Relaxed structures from a DFT study of these cases:
- P on Si's site with added H near the interface of SiO2 on Si(001) (model 3)
- P on Si's site near the interface of SiO2 on Si(001) (model 3)

They can include metastable forms and reference structures, such as a clean host or a free molecule. Learned potentials proposed many of the starting structures, and made any amorphous part.

A periodic cell (H6O69PSi132, net moment 1 μB), relaxed in r2SCAN:
208
Lattice="10.8886 0 0 0 10.8886 0 0.5359 0.1607 30.0152" pbc="T T T"
O 2.8 8.191 0.146
O 8.311 2.702 0.235
Si 4.38 4.105 0.632
Si 1.647 7.099 0.602
Si 3.919 9.314 0.62
Si 1.274 1.281 0.713
Si 9.125 9.094 0.73
Si 7.236 1.564 0.766
Si 9.428 3.769 0.823
Si 7.437 7.374 0.753
Si 2.8 5.406 1.843
Si 5.563 8.204 1.931
Si 2.818 0.03 1.964
Si 5.659 2.766 2.048
Si 8.31 5.514 1.951
Si 0.073 8.202 1.959
Si 8.283 10.838 2.083
Si 10.92 2.612 2.171
Si 4.204 6.758 3.249
Si 4.213 1.38 3.323
Si 1.472 4.082 3.317
Si 1.438 9.562 3.335
Si 6.969 4.159 3.384
Si 9.696 6.784 3.367
Si 6.824 9.559 3.399
Si 9.613 1.258 3.506
Si 2.832 8.145 4.623
Si 2.838 2.731 4.685
Si 8.273 2.728 4.745
Si 0.141 5.425 4.729
Si 5.538 5.459 4.703
Si 8.258 8.157 4.682
Si 5.514 0.031 4.758
Si 0.125 10.837 4.804
Si 1.481 1.365 6.079
Si 6.897 1.384 6.1
Si 4.192 4.089 6.063
Si 9.658 4.064 6.088
Si 1.5 6.808 6.055
Si 6.901 6.808 6.067
Si 4.152 9.506 6.051
Si 9.61 9.486 6.098
Si 5.541 2.74 7.442
Si 2.841 5.448 7.434
Si 8.265 5.425 7.411
Si 10.995 8.135 7.425
Si 5.531 8.166 7.423
Si 2.813 10.87 7.427
Si 8.265 10.886 7.44
Si 11.003 2.701 7.453
Si 9.629 1.345 8.823
Si 4.177 1.36 8.761
Si 1.481 4.07 8.786
Si 6.919 4.078 8.808
Si 4.189 6.809 8.82
Si 9.63 6.772 8.765
Si 1.445 9.515 8.792
Si 6.887 9.527 8.784
Si 2.845 2.71 10.142
Si 10.981 5.409 10.118
Si 8.262 8.137 10.102
Si 5.52 10.905 10.12
Si 8.261 2.706 10.188
Si 5.569 5.444 10.167
Si 2.8 8.172 10.172
Si 10.989 10.861 10.178
Si 1.495 1.346 11.505
Si 6.848 1.344 11.524
Si 4.212 4.064 11.511
Si 9.654 4.076 11.526
Si 1.425 6.757 11.489
Si 6.939 6.808 11.523
Si 9.593 9.471 11.491
Si 4.163 9.583 11.503
Si 11.037 2.702 12.848
Si 2.836 5.43 12.824
Si 5.546 8.218 12.796
Si 8.185 10.802 12.819
Si 5.533 2.723 12.938
Si 8.297 5.434 12.9
Si 10.906 8.065 12.852
Si 2.827 10.918 12.938
Si 9.58 1.297 14.049
Si 4.209 6.853 14.103
Si 1.407 9.426 14.117
Si 1.537 4.057 14.216
Si 6.926 4.111 14.263
Si 6.838 9.495 14.287
Si 4.176 1.408 14.376
Si 9.598 6.758 14.369
Si 10.859 10.738 15.374
Si 8.36 2.678 15.49
Si 5.757 5.769 15.462
Si 2.816 8.156 15.479
Si 11.088 5.387 15.603
Si 3.053 3.01 15.744
Si 8.187 8.158 15.726
Si 5.571 10.927 15.691
O 1.049 0.846 16.112
Si 10.089 3.63 16.767
Si 4.267 4.691 16.807
Si 7.273 1.189 16.931
Si 1.801 6.573 16.875
Si 4.06 9.555 16.867
Si 9.374 9.758 16.918
Si 0.819 2.002 17.223
O 2.327 2.62 17.219
O 3.049 5.644 17.396
P 6.955 7.168 17.441
O 8.344 10.934 17.449
H 3.159 10.416 17.689
H 9.661 3.995 18.131
O 5.068 4.083 18.088
O 6.814 2.083 18.225
O 1.103 7.233 18.195
O 10.026 9.037 18.244
Si 5.447 8.535 18.418
O 11.211 1.23 18.557
Si 6.341 3.492 18.87
O 7.561 4.577 18.933
O 9.594 6.48 18.959
Si 10.66 7.719 18.954
Si 8.027 6.116 19.209
O 5.982 9.864 19.234
O 4.849 7.519 19.563
Si 10.929 1.262 20.142
O 5.845 3.201 20.366
O 9.339 1.198 20.506
O 11.089 8.155 20.451
O 4.69 0.843 20.736
O 0.671 2.637 20.675
Si 5.659 10.445 20.72
O 7.772 6.391 20.793
O 0.715 10.807 20.769
O 3.265 2.997 21.001
Si 4.735 2.394 21.211
Si 4.594 7.699 21.162
O 1.602 4.997 21.399
Si 10.952 9.461 21.4
O 7.05 10.913 21.369
O 3.067 7.286 21.483
O 4.923 9.246 21.538
Si 8.61 0.263 21.624
Si 1.792 3.377 21.562
O 9.365 9.719 21.629
O 5.545 6.73 22.028
Si 7.037 6.152 22.226
Si 2.352 6.097 22.318
O 5.235 2.554 22.745
O 7.009 4.587 22.662
O 0.787 9.19 22.808
O 8.764 0.962 23.065
O 1.537 2.851 23.065
O 3.493 5.263 23.11
O 1.371 6.72 23.432
O 7.734 7.001 23.411
Si 6.22 3.516 23.603
H 1.989 3.26 23.811
Si 0.691 8.08 23.975
O 10.056 7.742 24.308
O 7.217 2.565 24.445
Si 8.094 1.205 24.507
O 5.343 4.363 24.67
Si 3.924 5.123 24.652
Si 8.611 7.231 24.749
O 7.186 10.799 24.916
O 2.744 4.208 25.3
O 4.041 6.573 25.341
O 1.404 8.634 25.294
O 9.312 1.424 25.544
O 8.723 5.814 25.54
O 7.988 8.382 25.712
O 5.458 8.811 25.712
Si 6.892 9.557 25.928
H 2.855 10.62 25.894
O 0.751 2.688 26.144
Si 4.555 7.659 26.429
Si 2.172 9.451 26.457
Si 2.027 3.568 26.6
Si 10.158 2.23 26.652
O 9.36 3.604 26.999
Si 8.965 5.18 27.011
O 3.275 8.412 27.076
O 3.107 2.615 27.325
O 5.277 4.151 27.419
O 6.918 10.186 27.424
O 5.412 6.83 27.536
O 1.619 4.785 27.571
O 1.108 9.958 27.57
O 5.359 1.443 27.731
O 10.171 6.029 27.712
O 7.597 5.338 27.847
O 10.367 1.191 27.885
Si 4.555 2.815 28.01
Si 6.014 5.435 28.108
Si 6.135 0.23 28.489
Si 0.575 5.52 28.558
Si 11.021 10.76 28.581
O 9.904 9.734 29.167
O 1.374 6.721 29.284
H 7.681 7.302 29.335
O 5.078 10.189 29.293
O 7.196 0.927 29.479
O 4.395 3.104 29.596
O 10.916 4.431 29.61
H 2.324 2.369 29.717
O 5.745 5.349 29.711
O 0.936 0.32 29.907

A periodic cell (H6O69PSi132, charge +1), relaxed in r2SCAN:
208
Lattice="10.8886 0 0 0 10.8886 0 0.5359 0.1607 30.0152" pbc="T T T"
O 2.812 8.191 0.149
O 8.319 2.703 0.241
Si 4.403 4.104 0.625
Si 1.657 7.099 0.599
Si 3.934 9.312 0.62
Si 1.291 1.286 0.709
Si 9.142 9.099 0.742
Si 7.25 1.559 0.768
Si 9.433 3.775 0.822
Si 7.452 7.378 0.764
Si 2.82 5.408 1.842
Si 5.577 8.209 1.94
Si 2.834 0.035 1.965
Si 8.323 5.519 1.964
Si 0.092 8.206 1.967
Si 5.676 2.769 2.053
Si 8.301 10.843 2.096
Si 0.044 2.618 2.167
Si 4.227 1.387 3.327
Si 1.487 4.087 3.317
Si 4.219 6.763 3.259
Si 1.456 9.57 3.342
Si 6.982 4.166 3.396
Si 9.712 6.791 3.376
Si 6.839 9.566 3.408
Si 9.63 1.27 3.515
Si 2.85 8.155 4.633
Si 2.853 2.74 4.691
Si 0.161 5.433 4.735
Si 5.556 5.471 4.722
Si 8.276 8.167 4.692
Si 5.53 0.042 4.765
Si 8.29 2.74 4.757
Si 0.144 10.849 4.814
Si 1.5 1.378 6.093
Si 6.912 1.396 6.109
Si 4.205 4.098 6.076
Si 9.677 4.078 6.1
Si 1.516 6.818 6.064
Si 6.924 6.825 6.087
Si 4.17 9.52 6.063
Si 9.626 9.499 6.109
Si 8.293 5.442 7.433
Si 2.855 5.461 7.447
Si 11.014 8.148 7.435
Si 5.55 8.189 7.441
Si 2.834 10.886 7.444
Si 0.134 2.718 7.468
Si 5.557 2.751 7.455
Si 8.28 10.902 7.451
Si 4.194 1.378 8.787
Si 9.643 1.362 8.832
Si 1.499 4.087 8.809
Si 6.935 4.095 8.815
Si 4.207 6.824 8.827
Si 9.662 6.789 8.797
Si 1.462 9.527 8.802
Si 6.902 9.557 8.811
Si 8.278 8.158 10.118
Si 2.863 2.731 10.171
Si 8.279 2.731 10.198
Si 11.018 5.428 10.162
Si 5.583 5.457 10.175
Si 2.823 8.187 10.182
Si 5.538 10.938 10.163
Si 11.005 10.877 10.181
Si 1.503 1.361 11.516
Si 4.236 4.093 11.543
Si 9.664 4.092 11.547
Si 1.484 6.776 11.535
Si 6.949 6.82 11.529
Si 9.61 9.495 11.498
Si 4.174 9.595 11.524
Si 6.87 1.399 11.564
Si 10.932 8.089 12.849
Si 5.566 8.227 12.811
Si 8.213 10.842 12.828
Si 11.046 2.715 12.861
Si 2.897 5.448 12.904
Si 8.305 5.462 12.918
Si 2.833 10.933 12.947
Si 5.551 2.785 13
Si 9.59 1.327 14.08
Si 1.41 9.446 14.127
Si 1.538 4.062 14.234
Si 4.262 6.916 14.212
Si 6.853 9.529 14.265
Si 4.183 1.42 14.382
Si 6.977 4.17 14.36
Si 9.634 6.776 14.356
Si 10.867 10.756 15.389
Si 2.779 8.179 15.525
Si 8.377 2.686 15.552
Si 11.077 5.38 15.614
Si 5.731 5.756 15.673
Si 8.232 8.202 15.672
Si 5.565 10.921 15.682
Si 3.029 2.985 15.75
O 1.066 0.854 16.123
Si 10.112 3.629 16.821
Si 7.245 1.17 16.929
Si 4.169 4.642 16.901
Si 1.752 6.573 16.898
Si 4.008 9.611 16.876
Si 9.379 9.782 16.936
O 2.342 2.602 17.25
Si 0.831 1.988 17.258
P 6.884 7.133 17.253
O 2.977 5.63 17.453
O 8.32 10.928 17.455
H 3.151 10.491 17.72
O 6.715 2.014 18.224
O 4.939 4 18.178
H 9.715 4.003 18.194
O 1.031 7.229 18.202
O 9.971 9.043 18.274
Si 5.363 8.515 18.381
O 11.207 1.185 18.562
O 7.483 4.508 18.8
Si 6.263 3.416 18.879
O 9.482 6.489 18.861
Si 10.584 7.703 18.958
Si 7.955 6.022 19.12
O 6.024 9.77 19.206
O 4.834 7.449 19.505
Si 10.934 1.183 20.153
O 5.866 3.158 20.402
O 9.342 1.121 20.503
O 10.991 8.072 20.472
O 4.731 0.792 20.702
O 0.691 2.541 20.705
O 7.675 6.318 20.684
Si 5.674 10.376 20.693
O 0.712 10.707 20.737
O 3.281 2.92 21.024
Si 4.561 7.635 21.116
Si 4.754 2.328 21.237
O 1.599 4.911 21.41
O 3.04 7.204 21.425
Si 10.944 9.391 21.423
O 7.062 10.81 21.356
O 4.881 9.187 21.468
Si 8.609 0.215 21.646
Si 1.806 3.294 21.592
O 9.375 9.68 21.707
O 5.526 6.691 21.988
Si 7.012 6.102 22.178
Si 2.348 6.029 22.309
O 6.99 4.544 22.625
O 5.261 2.48 22.766
O 0.834 9.12 22.797
O 8.731 0.972 23.052
O 1.562 2.775 23.095
O 3.508 5.225 23.098
O 7.753 6.955 23.329
O 1.38 6.659 23.428
Si 6.227 3.483 23.608
H 1.991 3.204 23.844
Si 0.699 8.019 23.974
O 10.05 7.698 24.253
Si 8.103 1.201 24.518
O 7.238 2.57 24.469
Si 3.932 5.107 24.648
O 5.349 4.342 24.659
Si 8.601 7.199 24.696
O 7.19 10.798 24.92
O 2.751 4.203 25.304
O 4.06 6.565 25.316
O 1.38 8.568 25.309
O 9.343 1.409 25.529
O 8.708 5.793 25.507
O 7.974 8.36 25.641
O 5.454 8.811 25.712
H 2.832 10.571 25.849
Si 6.896 9.543 25.917
O 0.771 2.684 26.156
Si 4.56 7.645 26.421
Si 2.16 9.413 26.448
Si 10.173 2.221 26.647
Si 2.049 3.558 26.614
O 9.362 3.592 26.977
Si 8.978 5.172 26.983
O 3.272 8.384 27.069
O 3.139 2.603 27.321
O 5.313 4.134 27.414
O 6.944 10.16 27.421
O 5.422 6.814 27.521
O 1.653 4.77 27.596
O 1.109 9.942 27.562
O 5.392 1.427 27.73
O 10.203 6.016 27.66
O 7.623 5.349 27.84
O 10.373 1.183 27.881
Si 4.588 2.801 28.007
Si 6.038 5.428 28.099
Si 6.163 0.211 28.487
Si 0.586 5.521 28.547
Si 11.036 10.755 28.578
O 9.92 9.737 29.181
O 1.373 6.725 29.285
H 7.699 7.303 29.347
O 5.102 10.174 29.293
O 7.219 0.907 29.486
O 4.426 3.095 29.594
O 10.9 4.448 29.601
H 2.345 2.387 29.727
O 5.767 5.346 29.703
O 0.966 0.324 29.892

A periodic cell (H6O69PSi132, charge +1), relaxed in r2SCAN:
208
Lattice="10.8886 0 0 0 10.8886 0 0.5359 0.1607 30.0152" pbc="T T T"
O 8.319 2.744 0.244
O 2.824 8.228 0.157
Si 4.391 4.09 0.632
Si 1.683 7.13 0.615
Si 3.945 9.347 0.627
Si 1.296 1.274 0.685
Si 9.155 9.092 0.739
Si 7.263 1.588 0.768
Si 7.449 7.397 0.758
Si 9.435 3.793 0.863
Si 2.823 5.423 1.835
Si 5.581 8.236 1.932
Si 2.844 0.069 1.965
Si 8.312 5.546 1.965
Si 0.098 8.223 1.971
Si 5.672 2.775 2.054
Si 8.315 10.862 2.07
Si 0.05 2.61 2.159
Si 4.211 6.794 3.238
Si 4.22 1.418 3.33
Si 1.474 4.111 3.294
Si 1.448 9.61 3.33
Si 6.96 4.201 3.381
Si 9.7 6.823 3.369
Si 6.838 9.607 3.382
Si 9.621 1.289 3.505
Si 2.841 8.19 4.605
Si 5.529 0.076 4.746
Si 2.842 2.783 4.672
Si 8.279 2.777 4.726
Si 0.149 5.463 4.71
Si 5.539 5.513 4.701
Si 8.266 8.215 4.667
Si 0.134 10.884 4.802
Si 1.496 6.864 6.029
Si 6.899 6.884 6.047
Si 4.158 9.56 6.027
Si 1.48 1.43 6.064
Si 6.897 1.448 6.08
Si 9.656 4.122 6.066
Si 4.183 4.151 6.05
Si 9.607 9.547 6.088
Si 2.821 0.046 7.389
Si 8.263 0.073 7.42
Si 5.54 2.809 7.416
Si 11.001 2.773 7.433
Si 2.833 5.518 7.415
Si 8.266 5.505 7.373
Si 5.531 8.242 7.411
Si 10.995 8.197 7.398
Si 4.167 1.432 8.725
Si 9.621 6.849 8.738
Si 1.444 9.592 8.745
Si 9.617 1.432 8.797
Si 1.467 4.152 8.768
Si 6.906 4.18 8.758
Si 4.173 6.891 8.791
Si 6.877 9.624 8.77
Si 5.505 0.122 10.108
Si 11 0.061 10.121
Si 2.837 2.783 10.102
Si 8.248 2.832 10.133
Si 5.553 5.532 10.128
Si 10.964 5.496 10.1
Si 8.259 8.23 10.065
Si 2.785 8.26 10.138
Si 9.609 9.574 11.425
Si 1.479 1.439 11.466
Si 6.824 1.519 11.47
Si 4.193 4.147 11.463
Si 9.629 4.172 11.507
Si 1.403 6.859 11.46
Si 6.911 6.915 11.469
Si 4.133 9.679 11.47
Si 8.221 0.102 12.664
Si 11.022 2.792 12.811
Si 2.791 5.483 12.762
Si 10.899 8.182 12.828
Si 5.529 8.325 12.752
Si 2.802 0.131 12.905
Si 5.501 2.865 12.946
Si 8.264 5.564 12.852
Si 9.569 1.403 14.013
Si 4.13 6.939 14.008
Si 1.389 9.549 14.109
Si 6.867 9.748 14.076
Si 1.485 4.147 14.195
Si 6.931 4.266 14.273
Si 9.553 6.885 14.316
Si 4.12 1.521 14.353
Si 8.374 2.81 15.45
Si 2.789 8.226 15.433
Si 10.806 10.825 15.371
Si 5.555 5.822 15.481
Si 8.119 8.408 15.53
Si 5.62 0.203 15.584
Si 11.018 5.483 15.561
Si 2.966 3.075 15.745
O 0.968 0.944 16.127
Si 4.523 9.293 16.573
P 6.241 7.695 16.655
Si 10.053 3.743 16.796
Si 1.707 6.674 16.831
Si 7.263 1.365 16.883
Si 4.108 4.745 16.883
Si 9.286 9.882 16.927
O 2.269 2.679 17.232
Si 0.755 2.07 17.274
O 8.299 0.209 17.436
O 2.901 5.718 17.426
H 4.176 9.473 18.005
O 6.791 2.302 18.133
H 9.526 4.147 18.116
O 0.929 7.352 18.082
O 4.917 4.171 18.162
O 9.854 9.125 18.265
O 11.167 1.247 18.581
Si 6.254 3.636 18.886
O 7.362 4.84 18.94
Si 6.374 7.83 18.949
Si 10.532 7.8 18.935
O 9.425 6.603 18.977
O 6.429 9.435 19.34
Si 7.966 6.221 19.596
O 4.959 7.279 19.562
Si 10.936 1.194 20.18
O 5.838 3.198 20.368
O 11.068 8.149 20.412
O 4.953 0.685 20.476
O 9.351 1.098 20.552
O 0.7 2.539 20.745
Si 5.842 10.231 20.675
O 0.755 10.74 20.77
O 3.316 2.67 21.004
Si 4.841 2.182 21.143
O 8.093 6.057 21.201
Si 4.647 7.538 21.152
O 1.761 4.813 21.398
O 4.946 9.112 21.446
Si 11.014 9.4 21.437
O 3.121 7.143 21.456
O 7.119 10.74 21.497
Si 1.896 3.194 21.602
Si 8.667 0.186 21.72
O 9.447 9.66 21.754
O 5.662 6.622 21.998
Si 2.424 5.959 22.319
Si 7.068 5.981 22.465
O 5.35 2.258 22.682
O 0.888 9.057 22.806
O 6.916 4.435 22.894
O 8.821 0.955 23.118
O 1.671 2.706 23.118
O 3.596 5.198 23.132
O 1.393 6.577 23.389
Si 6.148 3.251 23.695
O 7.598 6.897 23.674
H 1.958 3.225 23.877
Si 0.706 7.929 23.956
O 10.044 7.619 24.212
Si 8.158 1.097 24.581
O 7.165 2.368 24.574
O 5.145 3.957 24.745
Si 3.925 5.001 24.693
Si 8.663 7.134 24.865
O 7.348 10.623 24.942
O 2.604 4.294 25.313
O 1.369 8.437 25.321
O 4.244 6.431 25.358
O 9.369 1.38 25.605
O 8.839 5.7 25.602
O 5.581 8.715 25.738
H 2.827 10.464 25.765
O 8.132 8.277 25.891
Si 7.009 9.448 26.009
O 0.779 2.664 26.211
Si 4.654 7.573 26.437
Si 2.185 9.316 26.413
Si 2.045 3.561 26.642
Si 10.202 2.177 26.725
O 3.33 8.309 27.009
O 9.397 3.531 27.122
Si 9.043 5.114 27.094
O 3.207 2.625 27.245
O 5.386 4.147 27.444
O 6.973 10.154 27.469
O 5.485 6.814 27.606
O 1.172 9.872 27.554
O 5.425 1.44 27.721
O 1.7 4.723 27.698
O 10.255 5.992 27.74
O 10.44 1.121 27.931
O 7.685 5.338 27.926
Si 4.625 2.817 27.989
Si 6.098 5.423 28.164
Si 6.179 0.23 28.497
Si 0.643 5.519 28.616
Si 11.104 10.677 28.585
O 9.969 9.674 29.171
O 1.423 6.756 29.292
H 7.693 7.34 29.338
O 5.1 10.216 29.3
O 7.233 0.937 29.488
O 4.406 3.109 29.574
H 2.304 2.362 29.665
O 10.961 4.478 29.698
O 5.805 5.33 29.76
O 1.034 0.237 29.905

A periodic cell (H6O69PSi132, charge +1), relaxed in r2SCAN:
208
Lattice="10.8886 0 0 0 10.8886 0 0.5359 0.1607 30.0152" pbc="T T T"
O 8.32 2.675 0.238
O 2.8 8.167 0.158
Si 4.368 4.08 0.647
Si 1.647 7.076 0.608
Si 3.918 9.293 0.622
Si 1.269 1.26 0.73
Si 7.429 7.349 0.738
Si 9.114 9.072 0.708
Si 7.238 1.548 0.775
Si 9.438 3.747 0.809
Si 2.789 5.379 1.851
Si 8.302 5.484 1.93
Si 0.056 8.173 1.946
Si 5.558 8.172 1.923
Si 2.81 10.886 1.969
Si 5.649 2.733 2.05
Si 8.275 10.804 2.077
Si 10.92 2.598 2.176
Si 4.197 6.725 3.243
Si 4.205 1.342 3.321
Si 1.465 4.055 3.324
Si 1.423 9.523 3.326
Si 6.964 4.127 3.371
Si 9.682 6.747 3.352
Si 6.815 9.522 3.391
Si 9.608 1.221 3.492
Si 2.812 8.099 4.61
Si 2.822 2.686 4.678
Si 8.256 2.682 4.727
Si 0.118 5.386 4.722
Si 5.524 5.415 4.69
Si 8.237 8.107 4.668
Si 5.497 10.873 4.75
Si 0.104 10.79 4.794
Si 4.177 4.042 6.047
Si 1.479 6.763 6.043
Si 4.13 9.455 6.036
Si 1.462 1.314 6.063
Si 6.88 1.336 6.085
Si 9.636 4.011 6.071
Si 6.88 6.756 6.056
Si 9.585 9.431 6.081
Si 10.974 2.638 7.431
Si 5.515 2.684 7.424
Si 2.815 5.39 7.413
Si 8.235 5.359 7.395
Si 5.497 8.105 7.405
Si 10.963 8.077 7.409
Si 2.783 10.81 7.408
Si 8.233 10.822 7.421
Si 4.146 1.299 8.733
Si 9.6 6.7 8.745
Si 9.605 1.268 8.796
Si 1.455 4.003 8.755
Si 6.892 4.011 8.795
Si 4.152 6.749 8.802
Si 1.406 9.458 8.771
Si 6.85 9.461 8.765
Si 2.802 2.633 10.113
Si 10.946 5.322 10.088
Si 5.532 5.379 10.142
Si 2.738 8.1 10.145
Si 8.229 8.067 10.074
Si 5.466 10.83 10.092
Si 8.226 2.604 10.156
Si 10.956 10.793 10.171
Si 6.819 1.232 11.493
Si 1.461 1.28 11.504
Si 4.171 3.985 11.464
Si 9.636 3.951 11.479
Si 1.361 6.684 11.463
Si 6.904 6.744 11.492
Si 9.56 9.386 11.472
Si 4.076 9.529 11.467
Si 5.476 8.177 12.726
Si 2.771 5.338 12.761
Si 8.276 5.31 12.81
Si 8.141 10.682 12.812
Si 5.488 2.613 12.862
Si 10.995 2.601 12.868
Si 10.835 7.967 12.853
Si 2.754 10.838 12.954
Si 4.136 6.782 13.992
Si 9.521 1.171 14.062
Si 1.316 9.331 14.144
Si 1.487 4.013 14.205
Si 6.901 3.975 14.152
Si 4.17 1.329 14.343
Si 9.519 6.608 14.343
Si 6.762 9.395 14.283
Si 5.781 5.714 15.26
Si 7.489 7.386 15.429
Si 2.811 8.086 15.436
Si 10.632 10.502 15.427
Si 8.344 2.616 15.454
Si 11.058 5.34 15.643
Si 3.056 2.966 15.668
Si 5.583 10.902 15.72
O 0.768 0.522 16.329
Si 10.075 3.539 16.752
Si 4.293 4.7 16.756
Si 4.057 9.493 16.823
Si 1.807 6.56 16.876
Si 7.28 1.238 16.994
O 2.302 2.427 17.06
Si 0.777 1.872 17.226
O 3.054 5.602 17.347
Si 9.181 9.658 17.279
O 8.352 0.133 17.63
P 7.565 7.944 17.652
H 3.138 10.3 17.678
O 5.084 4.136 18.049
H 9.608 3.882 18.115
O 6.902 2.255 18.225
O 1.248 7.281 18.235
Si 5.54 8.731 18.431
O 10.23 9.137 18.412
O 0.408 1.322 18.686
Si 6.407 3.676 18.831
O 7.538 4.88 18.752
O 9.795 6.543 19.064
Si 10.869 7.785 19.081
Si 8.201 6.285 19.239
O 5.887 10.144 19.177
O 5.144 7.638 19.585
Si 11.024 1.394 20.261
O 5.972 3.426 20.352
O 9.427 1.35 20.595
O 0.418 8.246 20.562
O 0.771 2.784 20.738
Si 5.673 10.652 20.71
O 4.748 1.071 20.751
O 7.891 6.478 20.806
O 3.379 3.251 20.947
O 0.792 10.936 20.905
Si 4.833 2.628 21.196
Si 4.767 7.839 21.175
O 7.11 0.156 21.294
O 3.252 7.354 21.428
O 1.675 5.153 21.466
O 4.97 9.419 21.501
Si 11.012 9.569 21.472
O 9.398 9.784 21.507
Si 8.664 0.341 21.62
Si 1.911 3.536 21.589
O 5.735 6.952 22.104
Si 2.5 6.239 22.338
Si 7.198 6.293 22.279
O 5.322 2.748 22.728
O 7.119 4.737 22.725
O 0.689 9.333 22.947
O 8.801 0.922 23.106
O 1.742 2.932 23.068
O 3.621 5.383 23.138
O 1.563 6.931 23.437
O 7.998 7.124 23.4
Si 6.32 3.644 23.638
H 2.168 3.337 23.833
Si 0.809 8.197 24.084
O 7.297 2.628 24.423
Si 8.118 1.232 24.531
O 10.265 7.688 24.573
O 5.434 4.456 24.721
Si 3.992 5.18 24.695
Si 8.742 7.287 24.833
O 7.165 10.862 24.945
O 2.808 4.227 25.286
O 1.606 8.813 25.317
O 4.046 6.603 25.431
O 9.335 1.424 25.569
O 8.681 5.852 25.596
O 8.086 8.478 25.715
O 5.529 8.792 25.719
Si 6.931 9.592 25.943
O 0.781 2.699 26.108
H 3.012 10.75 26.125
Si 4.619 7.682 26.494
Si 2.052 3.582 26.574
Si 2.304 9.548 26.572
Si 10.201 2.238 26.655
O 9.4 3.612 26.993
Si 8.973 5.177 27.044
O 3.378 8.469 27.172
O 3.116 2.625 27.314
O 5.279 4.156 27.443
O 6.93 10.195 27.446
O 1.621 4.795 27.538
O 5.485 6.836 27.579
O 5.356 1.442 27.742
O 10.175 6.034 27.738
O 1.173 9.971 27.65
O 10.424 1.204 27.89
O 7.619 5.279 27.909
Si 4.553 2.815 28.018
Si 6.036 5.42 28.147
Si 6.129 0.23 28.502
Si 0.587 5.505 28.554
Si 11.03 10.762 28.611
O 9.894 9.727 29.149
O 1.392 6.696 29.284
H 7.664 7.284 29.322
O 5.074 10.183 29.303
O 7.191 0.922 29.49
O 4.373 3.094 29.604
O 10.936 4.401 29.599
H 2.317 2.306 29.696
O 5.745 5.33 29.746
O 0.874 0.306 29.982
